First-principles data

## K2NpF6 in P-62m
r2SCAN meta-GGA results
volume: 15.2 Å³/atom

## MnRuH2 in R-3m
r2SCAN meta-GGA results
volume: 8.2 Å³/atom

## LuF3 in P6_3/m
r2SCAN meta-GGA results
volume: 12.6 Å³/atom

## Fe2TaIn in Fm-3m
r2SCAN meta-GGA results
volume: 15.0 Å³/atom

## Ag3Tl3P2 in R-3m
r2SCAN+rVV10 results
volume: 23.7 Å³/atom

## MgSi(OH)6 in R3
r2SCAN+D3 results
volume: 6.9 Å³/atom

## Li2ZnO2 in I-42d
r2SCANh results
volume: 10.2 Å³/atom

## Heusler YPd2Bi
r2SCAN meta-GGA results
volume: 20.5 Å³/atom

## Ca2Pt in Pnma
r2SCAN meta-GGA results
volume: 26.0 Å³/atom

## CsZn4Sb3 in P4/mmm
r2SCAN+rVV10 results
volume: 27.2 Å³/atom

## GdC4 in Immm
r2SCAN meta-GGA results
volume: 12.3 Å³/atom

## NaLiS in P2_13
r2SCAN meta-GGA results
volume: 20.5 Å³/atom

## SrIr4B4 in P4_2/n
DFT (PBE) results
volume: 13.2 Å³/atom

## GdPtAl2 in Cmcm
r2SCAN meta-GGA results
volume: 19.4 Å³/atom

## Ca4LaSbAs2 in I4/mcm
DFT (PBE) results
volume: 29.3 Å³/atom

## MnOsSi in Pnma
r2SCAN meta-GGA results
volume: 14.2 Å³/atom

## Tl4PtS2Cl2 in Pbam
r2SCAN meta-GGA results
volume: 26.2 Å³/atom

## MgMnAs in P-62m
r2SCAN meta-GGA results
volume: 16.9 Å³/atom

## KCoF4 in Cmc2_1
r2SCAN meta-GGA results
volume: 14.3 Å³/atom

## RbLi2Br3 in Cmc2_1
r2SCAN meta-GGA results
volume: 31.3 Å³/atom

## CoMnRh2O6 in R3
r2SCAN+U results
volume: 10.3 Å³/atom

## BaZrS3 in Cmc2_1
r2SCAN meta-GGA results
volume: 26.1 Å³/atom

## TlCdIBr2 in I4/mcm
r2SCAN+rVV10 results
volume: 32.8 Å³/atom

## Mn7O12 in P-1
r2SCAN meta-GGA results
volume: 10.6 Å³/atom